{"compound": "InGaNAs(11-20) surface", "space_group": "R3m", "system": "film thickness 3.8 Å", "method": "PET-MAD-S 1.6 (machine-learned potential)", "surface energy γ [J/m^2]": 0.6}
{"compound": "YVAl6(100) surface", "space_group": "I4mm", "system": "film thickness 6.0 Å", "method": "PBEsol", "surface energy γ [J/m^2]": 1.5}
{"compound": "rutile germanium dioxide(110) surface", "space_group": "P42/mnm", "system": "film thickness 9.5 Å", "method": "PBE", "surface energy γ [J/m^2]": 0.9}
{"compound": "rocksalt yttrium nitride(001) surface", "system": "film thickness 14.6 Å", "method": "r2SCAN", "surface energy γ [J/m^2]": 1.1}